First-principles data

* monoclinic LuKSiS4 in P21, #4: r2SCAN electron effective mass me* along the b direction 0.81 mₑ, effective mass of electrons at an angle of 2° to the crystallographic a axis 0.99 mₑ, me* (2° from c*) 10 mₑ
* V4O3F9 in P1: r2SCAN+U electron effective mass me* along the b direction 2.3 mₑ
* triclinic C26H22N6 in P-1, #2: r2SCAN+rVV10 effective mass of electrons at an angle of 12° to the crystallographic a axis 4.5 mₑ, electron effective mass at 24° from [01−1] 22 mₑ, electron effective mass at 7° from [111] 48 mₑ
* monoclinic Pu2ZnCa3N6 in C2/m, #12: r2SCAN electron m* (∥ a) 4.1 mₑ, electron effective mass me* along the b direction 7.7 mₑ
* rhombohedral AgCs5As2 in R-3m, #166: r2SCAN+rVV10 electron mass m* in the basal (ab) plane 0.62 mₑ, effective electron mass in the c direction 0.42 mₑ
* CoAsO2Cl in P21/m: r2SCAN+U me* (4° from c*) 18 mₑ, electron effective mass me* along the b direction 40 mₑ
* monoclinic BiYSr2O6 in C2/m, #12: r2SCAN electron effective mass me* along the b direction 0.51 mₑ, electron mass in a direction 3° away from the perpendicular to the b–c plane 0.55 mₑ, effective electron mass at 3° to the c direction 0.59 mₑ
* AuCl in P42/ncm: r2SCAN+rVV10 electron mass m* in the basal (ab) plane 0.96 mₑ, effective electron mass in the c direction 1.4 mₑ
* monoclinic C8H12Br2O4 in P21/c, #14: r2SCAN+rVV10 effective mass of electrons at an angle of 15° to the crystallographic a axis 3.5 mₑ, me* (15° from c*) 10 mₑ, electron effective mass me* along the b direction 18 mₑ
* CrNbI6 in Cm: r2SCAN+U+rVV10 electron effective mass at 20° from [101] 1.8 mₑ, effective electron mass at 22° to the c direction 3.2 mₑ, electron effective mass me* along the b direction 4.0 mₑ
* rhombohedral BaMnC2O6 in R-3, #148: r2SCAN+U electron mass m* in the basal (ab) plane 0.91 mₑ, effective electron mass in the c direction 1.6 mₑ
* monoclinic C10H12Cl2CuO6 in C2/c, #15: r2SCAN+rVV10 electron effective mass me* along the b direction 1.3 mₑ, effective electron mass in the c direction 9.5 mₑ